{"compound": "a-Si0.55Ca0.37Ti0.08O1.63", "method": "r²SCAN+rVV10", "remark": "a learned potential made the glass; this method failed its lab check; its conductivities tend to be low", "Allen-Feldman thermal conductivity (100 K) [W/(m K)]": 0.441, "Allen-Feldman thermal conductivity (150 K) [W/(m K)]": 0.595, "Allen-Feldman thermal conductivity (200 K) [W/(m K)]": 0.694, "Allen-Feldman thermal conductivity (250 K) [W/(m K)]": 0.762, "Allen-Feldman thermal conductivity (400 K) [W/(m K)]": 0.877, "Allen-Feldman thermal conductivity (500 K) [W/(m K)]": 0.918}